Computed values

| Compound | Case | Method | Remark | Result |
|---|---|---|---|---|
| SiOCH model surface of methylated a-SiO<sub>2</sub> (2.8 Si-CH<sub>3</sub>/nm², 1.4 OH/nm²) | reaction O-H* + Mn(iPr-amd)2 → O-Mn(iPr-amd)* + HiPr-amd (Mn(iPr-amd)2 = bis(N,N'-diisopropylacetamidinato)manganese) at a full inhibitor layer of (dimethylamino)trimethylsilane (bound by SiMe3(NMe2) + H* → SiC3H9* + C2H7N; 0.7 per nm²), 1.45 nm² cell | ωB97M-V//r2SCAN+rVV10 | not checked against measurements; one patch of a glass that a learned potential made; the slab may have a lower form | adsorbed-product state energy with respect to the isolated reactants -1.76 eV; E(separated products) − E(separated reactants) 0.22 eV |
| non-crystalline HfO<sub>2</sub> with 6.7 surface OH groups per square nanometer | reaction [C6H5FN]* + HfCl4 → Cl* + [C6H5FN]HfCl3 at a full inhibitor layer of FC6H4NH2 (bound by FC6H4NH2 + OH* → C6H5NF* + H2O; 3.3 per nm²), less one molecule per cell,, 1.19 nm² cell | r2SCAN+rVV10 | not checked against measurements; in the adsorbed product the ligand only bridges to the surface; one patch of a glass that a learned potential made | adsorbed-product state energy with respect to the isolated reactants -1.55 eV |
| bare TiN(100) | reaction EtI → I* + C2H5* (EtI = iodoethane), 1.16 nm² cell | RPBE//r2SCAN+rVV10 | not checked against measurements | adsorbed-product state energy with respect to the isolated reactants -0.88 eV |
| bare Ru(0001) | reaction AlHMe2 → AlCH3* + H* + CH3* (in which further bonds part too; AlHMe2 = hydridodimethylaluminium), 1.01 nm² cell | optB88-vdW//r2SCAN+rVV10 | not checked against measurements | reaction energy before product desorption, relative to the separated reactants, with the surface annealed -3.15 eV |
| bare W(110) | reaction [C4H9O3P]H* + MoF6 → [C4H9O3P]MoF5* + HF at a full inhibitor layer of butylphosphonic acid (bound by BuPO3H2 → PC4H10O3* + ½ H2; 5.4 per nm²), less one molecule per cell,, 1.48 nm² cell | optB88-vdW//r2SCAN+rVV10 | not checked against measurements; the reference layer relaxed to a lower form | E(separated products) − E(separated reactants) -2.56 eV |